DFT results

formula; symmetry; functional; remark; energy of formation [eV/atom]; experimental value
CuSe3Br; Pmna, orthorhombic; BEEF-vdW; -; -0.15; -
potassium disilicate (K2Si2O5); Cc, monoclinic; revPBE; it relaxed far from the starting structure; -2.38; formation enthalpy = -2508.7 kJ/mol (monoclinic, 298 K)